DFT results

SrCoF$_5$ (space group C2/c, monoclinic) was studied in r2SCAN+U, where its average partial charge on strontium by Bader partitioning equals 1.75 e, its average partial charge on cobalt by Bader partitioning equals 2.01 e and its average partial charge on fluorine by Bader partitioning equals -0.75 e.

Within r2SCAN, RhPd$_2$Cu$_9$ (space group P4/mmm, tetragonal) is found to have an average partial charge on rhodium by Bader partitioning of -0.39 e, an average partial charge on palladium by Bader partitioning of -0.40 e and an average partial charge on copper by Bader partitioning of 0.13 e.

SrSbS$_2$F (space group P$\bar{1}$, triclinic) was studied in r2SCAN+rVV10, where its average partial charge on strontium by Bader partitioning equals 1.65 e, its average partial charge on antimony by Bader partitioning equals 1.23 e, its average partial charge on sulfur by Bader partitioning equals -1.01 e and its average partial charge on fluorine by Bader partitioning equals -0.86 e.

La$_3$NiIn (space group C2/m, monoclinic) was studied in r2SCAN, where its average partial charge on lanthanum by Bader partitioning equals 0.96 e, its average partial charge on nickel by Bader partitioning equals -1.44 e and its average partial charge on indium by Bader partitioning equals -1.45 e.

Fr$_2$RbBiBr$_6$ (space group P2$_1$/c, monoclinic) was studied in r2SCAN+rVV10, where its average partial charge on francium by Bader partitioning equals 0.87 e, its average partial charge on rubidium by Bader partitioning equals 0.84 e, its average partial charge on bismuth by Bader partitioning equals 1.55 e and its average partial charge on bromine by Bader partitioning equals -0.69 e.

Within r2SCAN, Pd$_8$Ga$_2$Ge (space group Immm, orthorhombic) is found to have an average partial charge on palladium by Bader partitioning of -0.23 e, an average partial charge on gallium by Bader partitioning of 0.66 e and an average partial charge on germanium by Bader partitioning of 0.51 e.

Mg$_2$HfPd$_2$ (space group Cmmm, orthorhombic) was studied in r2SCAN, where its average partial charge on magnesium by Bader partitioning equals 1.09 e, its average partial charge on hafnium by Bader partitioning equals 1.71 e and its average partial charge on palladium by Bader partitioning equals -1.95 e.

Within r2SCAN, KCa(CO$_3$)$_2$ (space group C2/c, monoclinic) is found to have an average partial charge on potassium by Bader partitioning of 0.89 e, an average partial charge on calcium by Bader partitioning of 1.68 e, an average partial charge on carbon by Bader partitioning of 2.40 e and an average partial charge on oxygen by Bader partitioning of -1.23 e.

Within r2SCAN+rVV10, SrPd2Bi2 (space group C2/m) is found to have an average partial charge on strontium by Bader partitioning of 1.44 e, an average partial charge on palladium by Bader partitioning of -0.61 e and an average partial charge on bismuth by Bader partitioning of -0.11 e.

HgSiPH (space group P3m1, trigonal) was studied in r2SCAN+rVV10, where its average partial charge on mercury by Bader partitioning equals 0.01 e, its average partial charge on silicon by Bader partitioning equals 2.29 e, its average partial charge on phosphorus by Bader partitioning equals -1.64 e and its average partial charge on hydrogen by Bader partitioning equals -0.66 e.

Ca$_2$Ag$_5$Zn$_{12}$ (space group R$\bar{3}$m, rhombohedral) was studied in r2SCAN, where its average partial charge on calcium by Bader partitioning equals 1.40 e, its average partial charge on silver by Bader partitioning equals -0.37 e and its average partial charge on zinc by Bader partitioning equals -0.08 e.

Mn$_2$RuZnN (space group P4/mmm, tetragonal) was studied in r2SCAN, where its average partial charge on manganese by Bader partitioning equals 0.81 e, its average partial charge on ruthenium by Bader partitioning equals -0.10 e, its average partial charge on zinc by Bader partitioning equals -0.03 e and its average partial charge on nitrogen by Bader partitioning equals -1.48 e.